Task: estimate the vdW-DF-cx result for ReO3-type tungstia ([001] axis strained uniaxially by -3%) (remark: doubtful).
Answer: CBM effective mass 0.22 m_e
As measured, unstrained WO3 (P21/c) has an electron mass of 0.9 m_e (298 K, approximate value).

Q: What does DFT (PBE) give for hafnium germanate [#88] ([100] axis strained uniaxially by -1.5%) (remark: doubtful)?
A: The CBM effective mass is 0.72 m_e.